LAK run on tetragonal RbZn4P3 (space group P4/mmm, No. 123) finished: ρ_calc = 4.29 g/cm3, energy above the convex hull of competing phases = -11 meV/atom